Calculated properties

Crystal  Symmetry  Case  Functional  Remark  Energy relative to the unstrained structure [meV per atom]
η-AuSn₄  Ccce, #68  -3% uniaxial strain along [100]  PBEsol  doubtful  4.652